Formula & Space group & Theory & Remark & Result \\
\hline
Sc$_2$HfSe$_4$ & C2/m & r²SCAN & - & volume-specific absorption cross-section σ$_{abs}$/V of a small sphere in H₂O (400–700 nm) 11 μm²/μm³; volume-specific absorption cross-section σ$_{abs}$/V of a small sphere in H₂O (700–1350 nm) 10 μm²/μm³ \\
Cu$_{11}$Sb$_3$ & Amm2 & r²SCAN & metallic, and in good metals electrons carry most of the heat & Pugh's ratio B/G 3.15; longitudinal sound velocity 4.32 km/s; transverse sound velocity 2.04 km/s; average sound velocity 2.30 km/s; Debye characteristic temperature 284 K; glass limit of κ$_{lat}$ 0.81 W m⁻¹ K⁻¹ \\
CaPdO3 & Imma & r²SCAN & - & electron effective mass along the c axis 0.96 m_0; electron effective mass m$_e$* along the a direction 1.6 m_0; electron mass parallel to the b-axis 1.8 m_0 \\
AgCu5F12 & P-1 & r²SCAN & - & band-gap shift per unit pressure -31.7 meV/GPa; calculated band gap volume deformation potential 2.31 eV; log-log slope of magnetic moment versus volume 0.02; bulk modulus 72.8 GPa \\
NiPd$_3$O$_6$ & Cmmm & r²SCAN+U & - & conduction-band density-of-states effective mass 0.67 m_0; effective density of states for electrons at T = 300 K 1.4e+19 per cm³; spacing of the two lowest conduction bands in the spin channel of the CBM 0.34 eV; m$_h$ 1.4 m_0; density of states effective mass of holes 6.3 m_0; N$_v$ at 300 K 3.9e+20 per cm³ \\
Mg$_3$In$_2$Sn & P4/mmm & r²SCAN & - & volume-specific absorption cross-section σ$_{abs}$/V of a small sphere in H₂O (400–700 nm) 6.3 μm²/μm³; volume-specific absorption cross-section σ$_{abs}$/V of a small sphere in H₂O (700–1350 nm) 2.8 μm²/μm³ \\
La$_2$Ir$_3$AuSb$_4$ & P$\bar{4}$m2 & r²SCAN & - & average Bader volume of La 22.5 Å3; average Bader volume of Ir 24.3 Å3; average Bader volume of Au 22.9 Å3; average Bader volume of Sb 21.2 Å3 \\
Ti$_2$NiRu & P4/mmm & r²SCAN & - & B$_0$ 193 GPa \\
CsK$_2$Ag$_3$Bi$_2$ & R$\bar{3}$m & r²SCAN+rVV10 & - & Cs 5p orbital occupancy per atom 6.0; Cs 5p-band center vs. VBM (occupied states) -9.13 eV; K 3p orbital occupancy per atom 6.0; K 3p-band center vs. VBM (occupied states) -14.52 eV; Ag 4d orbital occupancy per atom 9.9; Ag 4d-band center vs. VBM (occupied states) -3.94 eV \\
Sb$_4$SiTe$_7$ & P$\bar{3}$m1 & r²SCAN+rVV10 & - & CBM effective mass 0.25 m_0 \\
Cs$_2$ScPu$_3$O$_{12}$ & R$\bar{3}$m & r²SCAN & - & electron effective mass in the ab plane 5.1 m_0; electron effective mass along the c axis 16 m_0 \\
Tl$_6$PbCl$_8$ & R$\bar{3}$ & r²SCAN+rVV10 shifted to the HSE06 gap & - & threshold energy for direct absorption of 1 per micrometer 4.12 eV; calculated excess of the optical onset over the energy gap 0.06 eV; threshold energy for direct absorption of 10 per micrometer 4.19 eV; direct optical absorption coefficient α at λ = 589 nm 0.00 per μm; ideal solar cell efficiency η (thickness L = 0.5 μm, direct absorption) 0.0 % \\
yttrium molybdate & C2/c & r²SCAN+SOC & - & valence-band spin-splitting energy 0.00 meV; valence-band linear Rashba/Dresselhaus spin-splitting coefficient 0.00 eV Å; CB spin splitting 0.00 meV; spin-splitting strength α in the conduction band 0.00 eV Å \\
NaNpO$_2$(OH)$_2$ & P2$_1$2$_1$2$_1$ & r²SCAN+U & - & Np 6d orbital occupancy per atom 1.6; Np 6d-band center vs. VBM (occupied states) -3.89 eV; Np 5f orbital occupancy per atom 3.7; Np 5f-band center vs. VBM (occupied states) -1.22 eV; O 2p orbital occupancy per atom 4.7; O 2p-band center vs. VBM (occupied states) -3.11 eV \\
FeRh4PdGa2 & P4/mmm & r²SCAN & - & Ga 4s orbital occupancy per atom 1.2; centroid of the occupied Ga 4s PDOS (E$_F$ = 0) -7.28 eV; Ga 4p orbital occupancy per atom 2.2; centroid of the occupied Ga 4p PDOS (E$_F$ = 0) -4.01 eV \\
Ta$_4$Ir$_5$In & Pmmm & r²SCAN & - & tantalum 5d density of states at the Fermi energy per eV per tantalum atom 0.97; iridium 5d density of states at the Fermi energy per eV per iridium atom 0.39; indium 5s density of states at the Fermi energy per eV per indium atom 0.023; indium 5p density of states at the Fermi energy per eV per indium atom 0.22 \\
Sc$_2$GeS & R$\bar{3}$m & r²SCAN & - & average Bader volume of Sc 11.2 Å3; average Bader volume of Ge 29.3 Å3; average Bader volume of S 26.3 Å3 \\
Ni$_{13}$Cu$_3$ & Amm2 & r²SCAN & - & μ_0M_s 0.60 T; spin polarization P at the Fermi energy -74 % \\
Ag$_4$AuAl & Cmmm & r²SCAN & - & unscreened free-electron (Drude) plasma energy 7.77 eV; smallest eigenvalue of the unscreened plasma frequency tensor 7.17 eV; LSPR quality factor −ε′/ε″ (λ = 633 nm) 2.9; solar absorptance at zero transmittance 17 %; daylight transmittance of a 10 nm film 45 %; spectral width of the hyperbolic regime 0.00 eV \\
thiourea (thiocarbamide) & Pnma & r²SCAN+rVV10 & - & m$_h$* (∥ c) 0.79 m_0; a-axis hole effective mass 0.93 m_0 \\
Li2CrHf2S6 & C2/m & r²SCAN & - & separation of the two highest valence bands in the VBM spin channel 1.25 eV \\
NiRhIr$_2$ & Pmm2 & r²SCAN & - & nickel 3d density of states at the Fermi energy per eV per nickel atom 1.07; rhodium 4d density of states at the Fermi energy per eV per rhodium atom 0.88; iridium 5d density of states at the Fermi energy per eV per iridium atom 0.84 \\
Ag(AsF$_6$)F & Pnma & r²SCAN shifted to the HSE06 gap & - & static refractive index n(0) 1.64; electronic dielectric constant 2.69; RI at 589 nm 1.78; long-wavelength birefringence 0.485; optical anisotropy Δn (589 nm) 0.760; threshold energy for direct absorption of 1 per micrometer 3.00 eV \\
ScAm$_2$NbO$_6$ & P2$_1$/c & r²SCAN shifted to the HSE06 gap & - & calculated excess of the optical onset over the energy gap 0.07 eV; threshold energy for direct absorption of 10 per micrometer 1.17 eV; direct optical absorption coefficient α at λ = 589 nm 44 per μm; ideal solar cell efficiency η (thickness L = 0.5 μm, direct absorption) 25.5 % \\